Computed values

Within HSE06, a (10-10)-oriented NbCo surface (P63/mmc, #194) (12.9 Å thick film) is found to have a density of states within about 0.2 eV of the Fermi level of 0.800 states/eV per atom.
Within r2SCAN+SOC, a (0001)-oriented Au2CuZn4 surface (R-3m, #166) (6.8 Å thick film) (remark: doubtful) is found to have a density of states within about 0.2 eV of the Fermi level of 0.273 states/eV per atom.
Within HSE06, a (100)-oriented NbMoGe4 surface (C2/m, #12) (12.5 Å thick film) is found to have a density of states within about 0.2 eV of the Fermi level of 0.414 states/eV per atom.
Within HSE06, the (100) surface of SrRh2Zn2 (I4/mmm) (10.6 Å film) is found to have a density of states within about 0.2 eV of the Fermi level of 0.350 states/eV per atom.
a (010)-oriented Mn6Co5Ge surface (Cmmm, #65) (12.1 Å thick film) was studied in r2SCAN, where its density of states within about 0.2 eV of the Fermi level equals 0.470 states/eV per atom, its spin polarisation near the Fermi level equals -6.50 % and its largest spin moment on one atom equals 3.770 μB.
Within r2SCAN+SOC, a (11-20)-oriented Ba2Pt surface (R-3m, #166) (6.8 Å thick film) is found to have a density of states within about 0.2 eV of the Fermi level of 0.639 states/eV per atom.
BaAg2Sn2 (I4/mmm, #139) was studied in PBEsol, where its density of states within about 0.2 eV of the Fermi level equals 0.359 states/eV per atom.
Within r2SCAN+rVV10, a (110)-oriented TaAu5 surface (C2/m, #12) (11.1 Å thick film) is found to have a density of states within about 0.2 eV of the Fermi level of 0.470 states/eV per atom.
Within PBEsol, a (110)-oriented RhIr2Te6 surface (C2/m, #12) (7.9 Å thick film) is found to have a density of states within about 0.2 eV of the Fermi level of 0.657 states/eV per atom.
a (100)-oriented Zr2FeSi2 surface (P4/mbm, #127) (12.3 Å thick film) was studied in r2SCAN+rVV10, where its density of states within about 0.2 eV of the Fermi level equals 0.598 states/eV per atom.
Within r2SCAN, Ba3Ga4Si2 (C2/m, #12) is found to have a density of states within about 0.2 eV of the Fermi level of 0.417 states/eV per atom.
Within PBEsol, a (10-10)-oriented Pd2Sn surface (P-62m, #189) (12.8 Å thick film) is found to have a density of states within about 0.2 eV of the Fermi level of 0.329 states/eV per atom.
Within r2SCAN, a thin film exposing the (010) face of Ca2PdAu (around 9 Å in thickness, indices relative to the ordered structure's axes, outermost Au exchanged for Cu) (remark: doubtful) is found to have a density of states within about 0.2 eV of the Fermi level of 0.437 states/eV per atom.
The (11-20) surface of RuRh2 (P-3m1) (4.0 Å film) was studied in optB86b-vdW, where its density of states within about 0.2 eV of the Fermi level equals 1.612 states/eV per atom.
a (10-10)-oriented MgZrAl surface (P-62m, #189) (6.8 Å thick film) was studied in HSE06, where its density of states within about 0.2 eV of the Fermi level equals 0.783 states/eV per atom.
Within r2SCAN, a (11-20)-oriented YHf2N3 surface (P-3m1, #164) (4.9 Å thick film) is found to have a density of states within about 0.2 eV of the Fermi level of 0.552 states/eV per atom.
Sc4Pt2AgZn (R-3m, #166) was studied in PBEsol, where its density of states within about 0.2 eV of the Fermi level equals 0.659 states/eV per atom, its shear modulus (Hill average) equals 40.70 GPa, its Young's modulus (Hill average) equals 109.7 GPa, its elastic constant C11 equals 182.9 GPa, its elastic constant C12 equals 93.68 GPa and its elastic constant C13 equals 84.72 GPa.
Within r2SCAN, the (100) surface of Ni5Sn (Cmmm) (5.5 Å film) is found to have a density of states within about 0.2 eV of the Fermi level of 1.098 states/eV per atom, a spin polarisation near the Fermi level of -57.57 % and a largest spin moment on one atom of 0.548 μB.
Within LDA, a (100)-oriented CoSn2 surface (I4/mcm, #140) (12.6 Å thick film) is found to have a density of states within about 0.2 eV of the Fermi level of 0.681 states/eV per atom.
Within HISS, a (110)-oriented Mg3RhCu2 surface (P4/mmm, #123) (11.1 Å thick film) (remark: doubtful) is found to have a density of states within about 0.2 eV of the Fermi level of 0.346 states/eV per atom.
The (110) surface of Pt5Pd3 (P4/mmm) (7.8 Å film) was studied in PBEsol, where its density of states within about 0.2 eV of the Fermi level equals 1.761 states/eV per atom.
Within HSE06, Mo2CrRuN4 (P-3m1) is found to have a density of states within about 0.2 eV of the Fermi level of 0.512 states/eV per atom.
The (10-10) surface of V2ZnN (P63/mmc) (12.4 Å film) was studied in BEEF-vdW, where its density of states within about 0.2 eV of the Fermi level equals 0.656 states/eV per atom.
Within r2SCAN+D4, a (10-10)-oriented MgCu3Zn2 surface (P63/mmc, #194) (7.2 Å thick film) is found to have a density of states within about 0.2 eV of the Fermi level of 0.281 states/eV per atom.
Within HSE06, a (010)-oriented Sc5SeS5 surface (P-1, #2) (5.5 Å thick film) is found to have a density of states within about 0.2 eV of the Fermi level of 0.286 states/eV per atom.
Within r2SCAN+D3(BJ), Zr3NbPd2 (P4/mmm) is found to have a density of states within about 0.2 eV of the Fermi level of 1.046 states/eV per atom.
Within r2SCAN, a (100)-oriented Nb2MnSi2 surface (P4/mbm, #127) (12.6 Å thick film) (remark: not the ground state) is found to have a density of states within about 0.2 eV of the Fermi level of 0.532 states/eV per atom, a spin polarisation near the Fermi level of 11.76 % and a largest spin moment on one atom of 3.875 μB.
Within r2SCAN+D3(BJ)+SOC, a (001)-oriented VMo surface (P4/nmm, #129) (12.2 Å thick film) (remark: doubtful: the cells may differ in a second way, such as a distortion that only some of them made, so their differences needn't come from the stated change) is found to have a density of states within about 0.2 eV of the Fermi level of 1.225 states/eV per atom.
Within r2SCAN+SOC, Ba4SrZn5 (P4/mmm) is found to have a density of states within about 0.2 eV of the Fermi level of 0.798 states/eV per atom.
a (100)-oriented TiAl6 surface (C2/m, #12) (9.5 Å thick film) was studied in r2SCAN, where its density of states within about 0.2 eV of the Fermi level equals 0.529 states/eV per atom.
Within LDA, the (10-10) surface of TiCoSn (P63/mmc) (11.4 Å film) is found to have a density of states within about 0.2 eV of the Fermi level of 1.179 states/eV per atom.
Within HSE06, a (001)-oriented FePtNi surface (C2, #5) (10.6 Å thick film) (remark: doubtful: the run may have ended in a false, metastable or unconverged electronic or spin state) is found to have a density of states within about 0.2 eV of the Fermi level of 0.309 states/eV per atom, a spin polarisation near the Fermi level of -16.10 % and a largest spin moment on one atom of 3.521 μB.